Calculated properties

## Mo13PdS26 (space group P-3, No. 147)
HSE06+D3 results
calculated band gap: 1.2 eV